Calculated properties

Task: estimate the SevenNet-l3i5 (machine-learned potential) result for AlVGe [P4/nmm, no. 129].
Answer: C44 31.59 GPa, ν_VRH 0.380, longitudinal sound speed in the polycrystalline material 5.975 km/s, isotropic aggregate V_S 2.629 km/s and Debye temperature (elastic) 354.2 K